DFT results

[HSE06, of the electrons alone, at long wavelengths] rock salt MgSe: birefringence = 0.000, refractive index = 2.426 [measured: refractive index = 2.44 (rock salt, at 589 nm)]
[HSE06, with a shift set by hand] tetragonal SiS2 (I-42d), wavelength: 248, thickness: 2000, diameter: 50, bias: 3, gap: HSE06, bands: semilocal, shift: 0.4 (remark: with an input set by hand): calculated band gap in the photodiode = 4.68 eV
[r²SCAN, for the best-conducting or the mean polarisation] IrTe2 (P-1) (remark: above a zero of ε1 at 0.83 eV that is too damped to count): energy of the lowest plasmon for the best-conducting or the mean polarisation = 19.96 eV
[rev-vdW-DF2] SO2 (No. 41): formation energy = -1.08 eV per atom